[r²SCAN shifted to the HSE06 gap] RaMgPH (P3m1): n⊥c (λ = 589 nm) = 2.84, refractive index at 589 nm for light polarized along c = 2.76
[r2SCAN] CaPd4In (F-43m): plasma frequency ωp = 4.18 eV, Fermi-surface rms average of vF = 5.19 ×10⁵ m/s, electrical resistivity times electron MFP = 15.0 ×10⁻¹⁶ Ω m²
[r2SCAN] Sr2RhF7 (P2_1/c): closest Rh–F contact distance = 1.96 Å, closest Sr–F contact distance = 2.32 Å
[r2SCAN] Fe3Ir3Ga2 (Pmmm): DOS at the Fermi level = 0.40 per eV per atom
[r²SCAN+rVV10] RbFeTe2 (C2/c): magnetic moment = 0.0 μB per atom
[r2SCAN] K2PdRh2O6 (C2/m): me* (8° from a*) = 2.9 mₑ, me*[010] = 3.5 mₑ, electron effective mass at 8° from the c axis = 7.5 mₑ
[r²SCAN shifted to the HSE06 gap] pyrochlore ytterbium titanate: long-wavelength index of refraction = 2.07, electronic contribution to the dielectric constant = 4.29, refractive index at a wavelength of 589 nm = 2.11, Abbe number = 40, photon energy at which the direct absorption coefficient reaches 1 μm⁻¹ = 4.32 eV, theoretical energy difference ΔE (absorption onset minus band gap) = 0.17 eV
[r2SCAN] LaAgAuSi2 (I-4m2): dNN(Si–Si) = 2.35 Å, closest Ag–Si contact distance = 2.60 Å, closest Au–Si contact distance = 2.60 Å, closest La–Si contact distance = 3.28 Å